Within r²SCAN, the (1 0 0) face of SrScPd2Al (I-4m2, No. 119) (6.4 Å thin film) is found to have a mean nearest-neighbor separation of 2.689 angstrom, a slab thickness d between the centres of the outermost atoms of 4.386 angstrom and a shortest interatomic distance of 2.510 angstrom.
Within HSE, Y4Ga3Au (Cm, No. 8) is found to have a volume of 24 Å3/atom.
Within WC, a lead substitutional on aluminum in purple plague (AuAl2) (1 out of 16) is found to have a D(E) averaged from about 0.4 eV below to about 0.4 eV above E_F of 0.282 states/eV per atom.
Within HSE12s, an iron substitutional on cobalt (9-fold site) in Y6Co2Zn (Immm, No. 71) (1 out of 8) is found to have a D(E) averaged from about 0.4 eV below to about 0.4 eV above E_F of 0.814 states/eV per atom, a spin polarization near E_F of -1.84 %, a total magnetic moment per cell of 11.85 Bohr magnetons and a maximum local spin moment of 3.401 Bohr magnetons.
TaAu5 (P-62m, No. 189) was studied in PET-OMAD-S (machine-learned potential), where its second-order elastic constant C44 equals 44.07 GPa, its Poisson's ratio (Hill) equals 0.365, its polycrystalline longitudinal elastic wave velocity v_l equals 3.707 km/s, its shear sound speed (polycrystalline) equals 1.711 km/s and its Debye temperature from elastic constants equals 224.0 K.
Within HSE, the (0 1 0) face of ordered Hg0.5Zn0.5S0.25Te0.75 (Cm, No. 8) (6.5 Å thin film) is found to have an E_surf of 0.2 J m⁻².
Within r²SCAN, a neutral lead vacancy (site 1 of 3) in Pb5SnSe6 (P-3m1, No. 164) (36-atom cell, chemical potentials of the pure elements) is found to have an E_f of 1.9 eV.
A neutral lanthanum vacancy in LaPdIn (P31m, No. 157) (27-atom cell, chemical potentials of the pure elements) was studied in r²SCAN, where its E_f equals 3.3 eV.
The (0 0 1) face of Sr3AgIn (Cmcm, No. 63) (8.5 Å thin film) was studied in GAM, where its vacuum work function equals 2.9 eV.
Within HSE, a sodium substitutional on arsenic in Cu3AsS4 (I-42m, No. 121) (1 out of 4) is found to have a D(E) averaged from about 0.4 eV below to about 0.4 eV above E_F of 0.230 states/eV per atom.
Within rev-vdW-DF2, an ultrathin sheet of ordered W0.5Mo0.5S2 (Cm, No. 8) (1 ML) is found to have an electron affinity (EA) of 4.3 eV.
Within PET-OMat-S (machine-learned potential), a neutral iron antisite on the iridium site (next to 2 Fe, 8 Ir and 2 Mo) in MoFeIr6 (P4/mmm, No. 123) (32-atom cell, chemical potentials of the pure elements) (remark: not the ground state) is found to have an E_f of 0.4 eV.
The (0 0 1) face of TaVB3 (Cmcm, No. 63) (9.1 Å thin film) was studied in TM (remark: doubtful: it includes the strain energy of another functional's geometry), where its E_surf equals 3.7 J m⁻².
The (10-10) face of Rb2NaRhCl6 (P-3m1, No. 164) (12.0 Å thin film) was studied in DFT-LDA, where its calculated band-gap energy equals 1.7 eV.
A manganese substitutional on cadmium (site 4 of 7) in Cd7SSe2Te4 (Cm, No. 8) (1 out of 14) was studied in DFT-LDA (remark: doubtful: it includes the strain energy of another functional's geometry), where its substitution energy E_sub equals 0.6 eV.
Within r²SCAN, a silver substitutional on nickel (site 2 of 2) in Co3Ni4 (I4/mmm, No. 139) (Ag doping level: 5%) is found to have a D(E) averaged from about 0.4 eV below to about 0.4 eV above E_F of 0.939 states/eV per atom, a spin polarization near E_F of -70.19 %, a total magnetic moment per cell of 41.27 Bohr magnetons and a maximum local spin moment of 2.006 Bohr magnetons.
Within optB88-vdW, the (1 1 0) face of MgHfNi2Bi2 (I-42d, No. 122) (4.4 Å thin film) is found to have a calculated smallest valence-to-conduction band gap at the same k-point of 0.207 eV.
Ga substituting for Al in CaCu2Al2 (I4/mmm) (1 in 10) was studied in PET-OMat-S (machine-learned potential), where its substitution energy E_sub equals 0.0 eV.
Within MACE-MPA-0 (machine-learned potential), Ti6In2O (P-3m1) (remark: doubtful: the cell is unstable against strain in DFT) is found to have a bulk modulus of 124 GPa.
Li3PO4 (I-42m, No. 121) was studied in GGA-PBEsol, where its bulk modulus equals 78 GPa.
Within r²SCAN, the (0 1 0) face of Cs2NiPo2 (Immm, No. 71) (8.4 Å thin film) is found to have a valence band maximum below the vacuum level of 3.3 eV.
The (11-20) face of Y2CN2O2 (P-3m1, No. 164) (3.7 Å thin film) was studied in r²SCAN, where its electron affinity (EA) equals 1.4 eV.
Rb2NaIrBr6 (P-3m1) was studied in GGA-PBEsol, where its second-order elastic constant C13 equals 2.31 GPa, its second-order elastic constant C33 equals 16.01 GPa, its second-order elastic constant C44 equals 2.85 GPa, its Poisson's ratio (Hill) equals 0.258, its polycrystalline longitudinal elastic wave velocity v_l equals 1.926 km/s and its shear sound speed (polycrystalline) equals 1.100 km/s.
Within vdW-DF3-opt1, the (0 1 0) face of YSbS3 (P2_1/m, No. 11) (12.2 Å thin film) is found to have an electron affinity (EA) of 3.8 eV.